Simulation summary

GaP(001)-(2×4) with mixed dimers and no other adsorbates, reaction C2H5* + H* → C2H6(g) (recombinative desorption) at the two atoms of one dimer (Ga-C2H5 and P-H), 2.36 nm² cell by HSE06-D3(BJ)//r²SCAN+rVV10 (remark: its k-points omit Γ, so the gap may be too wide; the surface rearranged as it relaxed) → E_LUMO − E_vac of the slab after reaction, with any gaseous byproduct removed -3.12 eV
non-crystalline SiO₂ bearing 4.1 fluorine atoms per nm², etch step (*O)SiF3 + ClF3(g) → *OClF2 + SiF4(g) (ClF3 breaking the last Si-O back bond; once the site has reacted with 2 HF), at the Si that starts bonded to F at 1.56, F at 1.57, F at 1.57 and O at 1.60 Å, whose 1.60 Å bond breaks, 1.45 nm² cell by HSE06-D3(BJ)//r²SCAN+rVV10 (remark: one edge is a state of the slab's back; one patch of a glass that a learned potential made; one site of one small amorphous model; the surface is metastable, as it has a lower form) → vacuum-referenced energy of the slab's lowest unoccupied state after reaction and desorption of any volatile product -4.30 eV
hydroxylated Al₂O₃(0001) of the α phase, with 15.3 bridging OH groups per nm², reaction O-H* + SiMe2(OMe)2 → O-SiMe2(OMe)* + MeOH (first ligand exchange), 1.37 nm² cell by HSE06-D3(BJ)//r²SCAN+rVV10 → E_LUMO − E_vac of the slab after reaction, with any gaseous byproduct removed -0.64 eV
Ge(110), with one H on each top Ge atom, etch step (*Ge)(*GeH)2Ge• + CF4(g) → (*Ge)(*GeH)2GeF + CF3(g) (the dangling bond taking F from CF4), 1.36 nm² cell by r²SCAN+rVV10 (remark: its k-points omit Γ, so the gap may be too wide) → vacuum-referenced energy of the slab's lowest unoccupied state after reaction and desorption of any volatile product -3.05 eV